DFT results

L12 Ni3Sn [Pm-3m, #221] was studied in r2SCAN, where its 11 component of the elastic stiffness tensor in Voigt notation equals 267 GPa, its 12 component of the elastic stiffness tensor in Voigt notation equals 147 GPa and its 44 component of the elastic stiffness tensor in Voigt notation equals 110 GPa.
GaNi3Te2 [P6_3/mmc, #194] was studied in r2SCAN+rVV10, where its DOS-weighted average of E − E_F over occupied Te 5s states equals -11.77 eV, its tellurium 5p occupation number per atom equals 4.2 and its DOS-weighted average of E − E_F over occupied Te 5p states equals -3.64 eV.
IrMg2Sn2 [C2/m, #12] was studied in r2SCAN, where its atomic volume equals 21.6 Å^3/atom.
Within r2SCAN, Be2F6Zn [C2/c, #15] is found to have an electron DOS mass m_de of 0.70 m_e, a conduction band effective density of states N_c at room temperature of 1.5e+19 per cm³, an energy difference between the first and second conduction bands of 2.77 eV, a hole effective mass of 6.2 m_e, a valence band DOS mass of 11 m_e and a valence band effective density of states N_v at room temperature of 9.2e+20 per cm³.
Within r2SCAN+rVV10, C7H6N4O2 [P2_1/c, #14] is found to have an energy above the hull (EAH) of 180 meV atom⁻¹, an E_coh of 5.14 eV/atom and a volumetric mass density of 1.74 g/cm³.
Within r2SCAN+rVV10, SnTe3Tl2 [Pnma, #62] is found to have an average partial charge on thallium by Bader partitioning of 0.46 e, an average partial charge on tin by Bader partitioning of 0.77 e and an average partial charge on tellurium by Bader partitioning of -0.56 e.
CaGaInPt [C2/m, #12] was studied in r2SCAN, where its gallium 4s occupation number per atom equals 1.3, its DOS-weighted average of E − E_F over occupied Ga 4s states equals -6.44 eV, its gallium 4p occupation number per atom equals 2.4 and its DOS-weighted average of E − E_F over occupied Ga 4p states equals -2.99 eV.
Within r2SCAN + SOC, TaV2Ga [P4/mmm] is found to have an orbital moment per V atom (M ∥ c) of -0.054 Bohr magnetons and a V orbital moment for magnetization along the a axis of -0.062 Bohr magnetons.